Computed values

| Compound | Symmetry | System | Theory | Remark | Isotropic ⁶⁹Ga hyperfine coupling a [MHz] | Axial ⁶⁹Ga hyperfine coupling b (A∥ = a + 2b) [MHz] |
|---|---|---|---|---|---|---|
| wurtzite gallium mononitride | - | manganese incorporated on the gallium sublattice neighboring arsenic incorporated on the nitrogen sublattice (Mn_{Ga}–As_{N}), charge +2, spin 1, about C3v symmetry, nucleus: Ga with 4 N at 1.93 to 1.95 Å, 5.82 Å from the atom with the most spin, mean of 6 alike | PBEsol on HSE06 geometries | the isotropic part lacks core polarization | 2.77 | 0.34 |
| β-Ga2O3 | C2/m | Ca on Ga's site next to interstitial Li, charge +1, spin 1/2, on the Ga site with 6 O at a mean 2.00 Å, about C1 symmetry, nucleus: Ga with 6 O at 1.94 to 2.07 Å, 4.39 Å from the atom with the most spin | PBEsol on HSE06 geometries | the isotropic part lacks core polarization | -11.9 | 0.81 |